First-principles data

LuNbO4 in Pban, no. 50 | BLYP+U (remark: doubtful) | hole effective mass (harmonic mean over directions): 1.966 m₀